We ran r2SCAN meta-GGA on CaVO$_2$ (Fd-3m, no. 227) and found that its calculated band gap is 1.54 eV. We ran HSE06 hybrid DFT on In3Al5As8 (C2) and found that its calculated band gap is 1.84 eV. When SrCaGe$_2$O$_6$ (Pmn2$_1$, no. 31) is calculated with r²SCANh, the calculated band gap is 2.96 eV. We ran r2SCAN meta-GGA on Y$_3$CuO$_5$ (C2/m, no. 12) and found that its calculated band gap is 2.70 eV. When Cu$_4$TaO$_4$ (C222$_1$, no. 20) is calculated with r2SCAN meta-GGA, the calculated band gap is 0.46 eV. When K$_2$O (P6$_3$/mmc, no. 194) is calculated with HSE06 hybrid DFT, the calculated band gap is 3.70 eV. When SnMoO$_5$ (P2$_1$, no. 4) is calculated with r²SCAN+rVV10, the calculated band gap is 2.21 eV. We ran r2SCAN meta-GGA on Fe$_2$SnGe (P2$_1$2$_1$2, no. 18) and found that its calculated band gap is 0.00 eV. We ran HSE06 hybrid DFT on Cs$_4$GeO$_3$(NH$_2$)$_2$ (P2$_1$/c, no. 14) and found that its calculated band gap is 3.80 eV. When La2PrScSe6 (Pnnm) (no spin) is calculated with r2SCAN meta-GGA (remark: 4f levels left out), the calculated band gap is 0.55 eV. We ran HSE06 hybrid DFT on BeAlAsTe (Pmn2$_1$, no. 31) and found that its calculated band gap is 2.25 eV. When SrGe$_2$Si$_2$O$_7$ (R-3, no. 148) is calculated with r2SCAN meta-GGA, the calculated band gap is 3.73 eV.